DFT results

We ran r²SCAN on HfZrRh₂Bi₂ (Pm) and found that its minimum hafnium–rhodium bond distance d_min is 2.75 angstrom, its minimum rhodium–bismuth bond distance d_min is 2.75 angstrom and its minimum zirconium–rhodium bond distance d_min is 2.77 angstrom.